DFT results

## Ba3O [Cmme]
r²SCAN results
computed band gap: 0.00 eV

## Sc$_{3}$SeTe [P2$_{1}$/m, monoclinic]
r²SCAN results
volume per atom: 22.7 Å³/atom

## Al$_{8}$CuTi$_{2}$W [Amm2, orthorhombic], point defect Ge$_\text{Al}$ (next to 6 Al, 2 Cu, 2 Ti and 2 W), 1 out of 24
r²SCAN results
near-Fermi-level density of states (DOS, window half-width ≈ 0.4 eV): 0.415 states/eV per atom

## Sr2LaNbN4 [Pmn21], neutral Sr interstitial, 32-atom cell, from the pure elements
PBEsol results
remark: doubtful
formation enthalpy: 3.14 eV

## Al$_{3}$Ga$_{2}$Mg$_{2}$ (100) [C2/m, monoclinic], film thickness 4.7 Å
mBEEF results
near-Fermi-level density of states (DOS, window half-width ≈ 0.2 eV): 0.390 states/eV per atom

## Pt$_{2}$S$_{2}$Te$_{4}$Zr [P3m1, trigonal], point defect Se$_\text{S}$ (site 2 of 2), 1 out of 8
r2SCAN+rVV10 results
near-Fermi-level density of states (DOS, window half-width ≈ 0.4 eV): 0.373 states/eV per atom

## Al$_{3}$Ni$_{2}$Ru$_{2}$Ti [Cm, monoclinic], point defect Mo$_\text{Ti}$, 1 out of 4
r²SCAN results
unit-cell parameter a: 5.726 Å
lattice constant b: 12.03 Å
cell length c: 3.008 Å
mean distance between the dopant and its 14 nearest neighbours: 2.741 Å
relative change in mean atomic volume: 0.340 %

## Ti3Si5C8 [P3m1], P substituting for Si (site 1 of 5), 20% P
BLYP results
computed energy of the lowest unoccupied state relative to the highest occupied state: 0.000 eV

## Lu3ScC2F4 [Cm]
PET-MAD-S 1.6+D3(BJ) (machine-learned potential) results
K$_{0}$: 115 GPa

## Se$_{3}$Te$_{5}$Zr$_{4}$ [Pm, monoclinic], freestanding sheet, N = 2 layers
r2SCAN+D3(BJ) results
nearest-neighbor distance averaged over all atoms: 2.775 Å
thickness t measured between outermost atomic centres: 10.26 Å
average spacing between neighboring layers: 6.599 Å

## beta-LiPb [Pm-3m], Ni substituting for Li, 12.5% Ni
HSE06 results
remark: doubtful
near-Fermi-level density of states (DOS, window half-width ≈ 0.4 eV): 0.364 states/eV per atom

## C40 chromium disilicide (0001), film thickness 12.6 Å
r²SCAN results
surface energy σ: 1.99 J m⁻²

## Cd$_{2}$Hg$_{3}$S$_{6}$Se$_{2}$Zn$_{3}$ [P1, triclinic]
PBEsol+D3 results
remark: doubtful: it includes the strain energy of another functional's geometry
E$_{form}$: -0.56 eV per atom

## AlGaPt$_{2}$Sr (100) [I-4m2, tetragonal], film thickness 10.5 Å
r²SCAN results
near-Fermi-level density of states (DOS, window half-width ≈ 0.2 eV): 0.453 states/eV per atom

## InLaPo$_{2}$ [Amm2, orthorhombic]
vdW-DF results
volume per atom: 36.6 Å³/atom

## AgPd$_{7}$ [C2/m, monoclinic]
r²SCAN results
near-Fermi-level density of states (DOS, window half-width ≈ 0.4 eV): 1.468 states/eV per atom
alloy formation energy referenced to the P63/mmc phases of silver and palladium: -20.40 meV atom⁻¹

## Ge$_{2}$Mg$_{2}$Rh$_{3}$ (10-11) [R-3m, rhombohedral], film thickness 3.6 Å
r2SCAN+SOC results
remark: doubtful: it includes the strain energy of another functional's geometry
surface energy σ: 1.57 J m⁻²

## Hf$_{2}$Nb$_{2}$Zn (110) [I4/mmm, tetragonal], film thickness 9.4 Å
optPBE-vdW results
near-Fermi-level density of states (DOS, window half-width ≈ 0.2 eV): 1.050 states/eV per atom

## Sr4BiBr5 [C2/m], neutral H interstitial, 30-atom cell
r²SCAN results
largest host-atom relaxation distance: 1.360 Å

## Cl$_{2}$GeY$_{2}$, freestanding sheet
PBEsol results
near-Fermi-level density of states (DOS, window half-width ≈ 0.4 eV): 0.200 states/eV per atom

## CrMo$_{3}$ [Pm-3n, cubic]
r2SCAN+SOC results
near-Fermi-level density of states (DOS, window half-width ≈ 0.4 eV): 0.672 states/eV per atom

## orthorhombic CaTiO3 [Pnma]
HSE06 results
computed widest DOS gap near the Fermi level E$_{F}$: 3.918 eV
computed energy of the lowest unoccupied state relative to the highest occupied state: 3.918 eV
observed: band gap = 3.6 eV (orthorhombic)

## IrSiTa [F-43m, cubic]
r²SCAN results
computed widest DOS gap near the Fermi level E$_{F}$: 1.001 eV
computed energy of the lowest unoccupied state relative to the highest occupied state: 1.001 eV

## Ge$_{2}$PtS$_{2}$Te$_{2}$ [C2/m, monoclinic], freestanding sheet, N = 2 layers
BEEF-vdW results
VBM depth below vacuum: 5.94 eV